First-principles data

Ta2Se (P4/nmm), point defect Sb_{Ta} (13-fold site), 12.5% Sb / r2SCAN meta-GGA (remark: doubtful: the average over energy may be far from the value at the Fermi level itself, and can even change the other way) / electronic density of states near the Fermi level (within about 0.4 eV): 0.487 states/eV per atom
TaWMo2Se8 (Cm), point defect Sb_{Mo} (site 1 of 2), 1 in 4 / TM / electronic density of states near the Fermi level (within about 0.4 eV): 0.416 states/eV per atom
RuNiCu2Al4 (Amm2), neutral point defect Ni_{Ru}, 32-atom cell / AM05 / electronic density of states near the Fermi level (within about 0.4 eV): 0.332 states/eV per atom
Mg2NbRh4In (P4/mmm) / r2SCAN meta-GGA / electronic density of states near the Fermi level (within about 0.4 eV): 0.306 states/eV per atom
NaInGe (F-43m), neutral point defect V_{Ge}, 24-atom cell / DFT (PBEsol) / electronic density of states near the Fermi level (within about 0.4 eV): 0.164 states/eV per atom
Pd2CuAs (Fm-3m) / DFT (PBEsol) / electronic density of states near the Fermi level (within about 0.4 eV): 0.423 states/eV per atom
Cs2TaBrI5 (I4mm) / OFR2 / electronic density of states near the Fermi level (within about 0.4 eV): 0.779 states/eV per atom
Ba6IrPtAu2 (R3), Hg substituting for Au (site 2 of 2), 12.5% Hg / r2SCAN meta-GGA / electronic density of states near the Fermi level (within about 0.4 eV): 0.645 states/eV per atom
ScAsTe (P4/nmm), neutral point defect As_{Sc}, 24-atom cell / HSE06 hybrid DFT (remark: doubtful) / electronic density of states near the Fermi level (within about 0.4 eV): 0.225 states/eV per atom
TiIr2Ga (I4/mmm), neutral point defect Ir_{Ga}, 32-atom cell / r²SCAN+SOC / electronic density of states near the Fermi level (within about 0.4 eV): 0.332 states/eV per atom
Zr4AuN3 (P63/mmc), point defect S_{N} (site 2 of 2), 1 in 18 / r²SCAN+SOC / electronic density of states near the Fermi level (within about 0.4 eV): 0.396 states/eV per atom
Co9PdB4P2 (P1), close pair / r²SCAN+rVV10 / electronic density of states near the Fermi level (within about 0.4 eV): 0.548 states/eV per atom / spin polarisation of the electronic states near the Fermi level: -35.66 % / net μ_spin per cell: 19.91 Bohr magnetons / maximum site-projected spin moment: 1.311 Bohr magnetons
BaAg2Bi2 (P-1), Zn substituting for Ag (6-fold site), 1 in 12 / r2SCAN meta-GGA / electronic density of states near the Fermi level (within about 0.4 eV): 0.269 states/eV per atom
TiWCoPt (Pmmm) / HSE06 hybrid DFT / electronic density of states near the Fermi level (within about 0.4 eV): 0.632 states/eV per atom
Y4SiPTe2 (P2/m), point defect In_{Si}, 1 in 4 / r2SCAN meta-GGA / electronic density of states near the Fermi level (within about 0.4 eV): 0.284 states/eV per atom
TaWN (P3m1), neutral point defect N_{i}, 27-atom cell / r2SCAN meta-GGA / electronic density of states near the Fermi level (within about 0.4 eV): 0.562 states/eV per atom
ScHfNi (Pnma) / r²SCAN+rVV10 / electronic density of states near the Fermi level (within about 0.4 eV): 0.660 states/eV per atom
MnSn2SbO8 (Cmmm), point defect Ga_{Sn}, 1 in 4 / HSE06 hybrid DFT / electronic density of states near the Fermi level (within about 0.4 eV): 0.000 states/eV per atom / net μ_spin per cell: 7 Bohr magnetons / maximum site-projected spin moment: 3.504 Bohr magnetons
CoPt3 (Pm-3m) / HSE06 hybrid DFT / electronic density of states near the Fermi level (within about 0.4 eV): 0.521 states/eV per atom / spin polarisation of the electronic states near the Fermi level: 0.89 % / maximum site-projected spin moment: 2.458 Bohr magnetons [lab value: ordered moment 1.64 μB (Cu3Au type, for Co, atomically ordered)]
Nb3Cr (C2/m) / r2SCAN meta-GGA / electronic density of states near the Fermi level (within about 0.4 eV): 1.026 states/eV per atom / G_VRH: 37.97 GPa / VRH-averaged elastic modulus E: 106.7 GPa / Poisson's ratio (Voigt–Reuss–Hill average): 0.405 / speed of sound (longitudinal, polycrystalline): 5.333 km/s / transverse acoustic velocity vT in polycrystalline form: 2.131 km/s
HfNbTa6C4 (Cm) / r2SCAN meta-GGA / electronic density of states near the Fermi level (within about 0.4 eV): 0.355 states/eV per atom / alloy formation enthalpy from the C2/m parent compounds NbTa3C2 and HfTa3C2: -8.642 meV per atom
Sn3Si4 (C2/m), neutral point defect Sn_{i}, 42-atom cell / r2SCAN meta-GGA (remark: doubtful: the cell, or its vacuum, may be too small for this result) / electronic density of states near the Fermi level (within about 0.4 eV): 0.131 states/eV per atom
Hf2Si (I4/mcm), Ir substituting for Si, 1 in 8 / WC / electronic density of states near the Fermi level (within about 0.4 eV): 0.691 states/eV per atom
Cu3Au-type Pt3Sn / r²SCAN+rVV10 / electronic density of states near the Fermi level (within about 0.4 eV): 0.323 states/eV per atom
La2YSc (Cm) / HSE06 hybrid DFT / electronic density of states near the Fermi level (within about 0.4 eV): 1.114 states/eV per atom
Ti3TaN (Pm-3m), neutral Ti vacancy, 40-atom cell / GAM / electronic density of states near the Fermi level (within about 0.4 eV): 0.791 states/eV per atom
Hf2Zn3In (Fmmm), neutral point defect V_{Hf} (next to 2 Hf, 2 In and 10 Zn), 36-atom cell / HSE06 hybrid DFT / electronic density of states near the Fermi level (within about 0.4 eV): 0.391 states/eV per atom
Sr8Pd5Au (I-4), neutral point defect V_{Sr} (next to 3 Pd), 28-atom cell / HISS / electronic density of states near the Fermi level (within about 0.4 eV): 0.349 states/eV per atom
Sc4SnN2S (P-6m2), neutral N-on-S antisite, 32-atom cell / r2SCAN meta-GGA / electronic density of states near the Fermi level (within about 0.4 eV): 0.333 states/eV per atom
Sr6LiMgPd6 (C2/m) / optB88-vdW / electronic density of states near the Fermi level (within about 0.4 eV): 0.436 states/eV per atom
Sc5Sb4Bi (Immm), point defect Sn_{Sb} (site 2 of 2), 12.5% Sn / r2SCAN meta-GGA / electronic density of states near the Fermi level (within about 0.4 eV): 0.214 states/eV per atom
Hf5Ti2C7 (C2/m), point defect Si_{C} (site 2 of 4), 1 in 21 / SG4 / electronic density of states near the Fermi level (within about 0.4 eV): 0.178 states/eV per atom